a free-standing (001) film of 6 cation layers cut from polar orthorhombic (Pca21) Hf0.5Zr0.5O2, polar axis c, Hf and Zr in alternate planes, with 1 × (O replaced by 2 F) on each face per 26 Å² cell, faces named by its polarization as cut / HSE06 on r2SCAN+rVV10 geometries (remark: not checked against measurements; the film left that phase as it relaxed, and what it became depends on the search; rough, as the bare film leaves this phase) / energy change from the bare film (per O replaced by 2 F, taking up HF and giving off H2O, negative if favorable) -2.483 eV
SiHOC(CF3)(CHC(CF3)(O))* → hfac* + SiH* on Ru(0001), hfac: hexafluoroacetylacetonate / optB88-vdW//rev-vdW-DF2 (remark: the same calculation in rev-vdW-DF2 missed its lab check) / activation barrier from the adsorbed reactant 0.34 eV
Si2H6 on Br-precovered Mo(110) (6.2 Br/nm²), 1.12 nm² of surface per periodic cell / rev-vdW-DF2 (remark: this method missed its lab check on clean surfaces; an adsorbed state may be short-lived; only a state on top of the layer, and a chemisorbed one may have been missed; it may split as it lands) / adsorption energy (negative if bound) -0.34 eV
gas-phase dissociative electron attachment e⁻ + Ir(acac) → Ir + acac⁻, acac: acetylacetonato / ωB97M-V//ωB97X-D3(BJ) (remark: not checked against measurements; includes a large, rough spin-orbit shift) / thermochemical threshold energy at 0 K 0.38 eV